First-principles data

At the r2SCAN level, Rb$_{3}$BaMg$_{2}$F$_{9}$ (P-3m1) shows a Mg quadrupolar coupling constant C$_{Q}$ (absolute value) of 0.815 MHz and a maximum magnesium nuclear quadrupole resonance (NQR) frequency of 0.244 MHz.
According to r2SCAN, Hf6VAs2 (P-62m) has an As quadrupolar coupling constant C$_{Q}$ (absolute value) of 3.65 MHz and a maximum arsenic nuclear quadrupole resonance (NQR) frequency of 1.83 MHz.
According to r²SCAN+rVV10, CsTl(SH)2 (I4/m) has a S quadrupolar coupling constant C$_{Q}$ (absolute value) of 27.3 MHz and a maximum sulfur nuclear quadrupole resonance (NQR) frequency of 13.7 MHz.
According to r²SCAN+rVV10, Cs$_{2}$Np$_{2}$VSe$_{6}$ (C2/m) has a V quadrupolar coupling constant C$_{Q}$ (absolute value) of 2.39 MHz and a maximum vanadium nuclear quadrupole resonance (NQR) frequency of 0.511 MHz.
According to r2SCAN, Zr$_{6}$InC (R-3) has an In quadrupolar coupling constant C$_{Q}$ (absolute value) of 33.9 MHz, a maximum indium nuclear quadrupole resonance (NQR) frequency of 5.64 MHz, a V$_{zz}$(C) of 0.18 ×10²¹ V/m² and an asymmetry parameter η of the C EFG tensor of 0.00.
At the r2SCAN level, CaTi2N3 (Immm) shows a Ti quadrupolar coupling constant C$_{Q}$ (absolute value) of 14.7 MHz and a maximum titanium nuclear quadrupole resonance (NQR) frequency of 3.13 MHz.
At the r2SCAN level, CaNiAgGe (P4/nmm) shows a Ge quadrupolar coupling constant C$_{Q}$ (absolute value) of 25.4 MHz and a maximum germanium nuclear quadrupole resonance (NQR) frequency of 4.24 MHz.
At the r²SCAN+rVV10 level, Cs$_{2}$NbCl$_{5}$F (I4mm) shows a Nb quadrupolar coupling constant C$_{Q}$ (absolute value) of 39.8 MHz, a maximum niobium nuclear quadrupole resonance (NQR) frequency of 6.64 MHz, a V$_{zz}$(F) of 2.45 ×10²¹ V/m² and an asymmetry parameter η of the F EFG tensor of 0.00.
At the r2SCAN level, ordered ScHf$_{1.5}$Zr$_{0.5}$ (C2/c) shows a Zr quadrupolar coupling constant C$_{Q}$ (absolute value) of 28.5 MHz and a maximum zirconium nuclear quadrupole resonance (NQR) frequency of 8.54 MHz.
At the r2SCAN level, CoPt$_{4}$Be (P4/mmm) shows a Be quadrupolar coupling constant C$_{Q}$ (absolute value) of 0.097 MHz and a maximum beryllium nuclear quadrupole resonance (NQR) frequency of 0.048 MHz.
According to r2SCAN, LaPd$_{2}$In$_{2}$ (I4/mmm) has a Pd quadrupolar coupling constant C$_{Q}$ (absolute value) of 60.1 MHz, a maximum palladium nuclear quadrupole resonance (NQR) frequency of 18.0 MHz, a V$_{zz}$(In) of -5.76 ×10²¹ V/m², an asymmetry parameter η of the In EFG tensor of 0.00, an In quadrupolar coupling constant C$_{Q}$ (absolute value) of 108 MHz and a maximum indium nuclear quadrupole resonance (NQR) frequency of 17.9 MHz.
According to r2SCAN, V$_{2}$CrNi (P4/mmm) has a Cr quadrupolar coupling constant C$_{Q}$ (absolute value) of 5.34 MHz, a maximum chromium nuclear quadrupole resonance (NQR) frequency of 2.67 MHz, a V$_{zz}$(Ni) of -1.30 ×10²¹ V/m², an asymmetry parameter η of the Ni EFG tensor of 0.00, a Ni quadrupolar coupling constant C$_{Q}$ (absolute value) of 5.09 MHz and a maximum nickel nuclear quadrupole resonance (NQR) frequency of 2.55 MHz.